{"compound": "ordered Cd₀.₅Zn₀.₅S", "space_group": "#160", "system": "(11-20)-oriented surface, 4.0 Å film", "method": "PBEsol+D3(BJ)", "electron affinity [eV]": 3.77}